Calculated properties

| Compound | Space group | Case | Theory | Remark | Vacuum work function [eV] |
|---|---|---|---|---|---|
| NbCrP | P-62m | (10-10) surface plane, 11.0 Å thick | PBEsol | - | 4.1 |
| Co2ZnSi | - | (110)-oriented film, around 11 Å in thickness, indices relative to the ordered structure's axes, outermost Co exchanged for Ni | HSEsol | doubtful | 4.7 |
| HfTi4C5 | I4/mmm | (110) surface, 4.4 Å film | HSE06 | - | 3.4 |
| HfZrNb2N4 | P3m1 | (11-20) surface plane, 7.6 Å thick | HSE06 | - | 3.8 |